Simulation summary

crystal & symmetry & system & method & remark & ionization potential (IP) [eV] \\
\hline
Cd6SSe5 & P31m & (10-10) surface, 6.4 Å film & HSE12s & - & 6.49 \\
(010) HfGeN$_2$O surface & Cc, monoclinic & 6.2 Å film & PBEsol & doubtful: the cells may differ in a second way, such as a distortion that only some of them made, so their differences needn't come from the stated change & 5.63 \\
Mg2Cd3S4Se & Imm2 & (010) surface, 8.2 Å film & PBEsol & - & 5.89 \\
(010) Cd$_2$Zn$_3$Se$_2$Te$_3$ surface & Cm, monoclinic & 8.6 Å film & HSE06 & - & 5.96 \\
(010) MgPb$_3$S$_3$Se surface & Cm, monoclinic & 10.2 Å film & r²SCAN+rVV10 & - & 4.84 \\
BiRhBr$_6$ & - & neutral rhodium vacancy defect (VRh) in a sheet, 32-atom cell & PBEsol & - & 6.55 \\
γ-H4NBr & P4/nmm & sheet, 2 layers & HSE06+D3 & - & 7.99 \\
RbK4F5 & C2/m & (110) surface, 10.8 Å film & HSE06 & - & 6.72 \\
SrO4Cl2 & Ccce & sheet, 2 layers & r²SCAN+rVV10 & - & 4.84 \\
(001) potassium hexafluoroarsenate surface & C2/m, monoclinic & 12.6 Å film & LDA & - & 9.81 \\
(010) cesium sulfide surface & Pnma, orthorhombic & 13.2 Å film & HSE06 & - & 3.19 \\
Hf2Ti2SnS10 & - & sheet & PBEsol & - & 6.21 \\
Pd$_3$V$_2$S$_8$ & P$\bar{3}$m1, trigonal & 2D sheet, 3 layers & HSE06+D3 & - & 7.39 \\
HfZrS4 & - & neutral Zr vacancy in a sheet, 24-atom cell & PBEsol & - & 6.32 \\
(11$\bar{2}$0) KBaSb surface & P6$_3$/mmc, hexagonal & 8.9 Å film & HSE06 & - & 3.00 \\
(110) HfTiSe$_4$ surface & Imma, orthorhombic & 12.9 Å film & HISS & - & 6.14 \\
(001) SrGeN$_2$ surface & P2$_1$/c, monoclinic & 7.9 Å film & r²SCAN+SOC & - & 3.34 \\
(001) ScSe$_2$ surface & C2/m, monoclinic & 15.7 Å film & LDA & - & 5.26 \\
(11$\bar{2}$0) Ba$_2$TlPCl$_2$ surface & P$\bar{6}$m2, hexagonal & 8.9 Å film & PBEsol & - & 2.88 \\
(110) scandium niobate surface & C2/m, monoclinic & 11.1 Å film & HSE12s & - & 8.26 \\
(010) SnSiO$_4$ surface & Cmmm, orthorhombic & 6.4 Å film & r2SCAN & - & 7.84 \\
(110) Pb$_2$CdSeTe$_2$ surface & C2/m, monoclinic & 4.2 Å film & HSE06 & - & 5.17 \\
(100) Cu$_2$AlBS$_4$ surface & I$\bar{4}$, tetragonal & 5.1 Å film & HSE06 & doubtful: the cells may differ in a second way, such as a distortion that only some of them made, so their differences needn't come from the stated change & 5.98 \\
(100) Ba$_2$HgPSb surface & P2$_1$/m, monoclinic & 7.6 Å film & LDA & - & 3.15 \\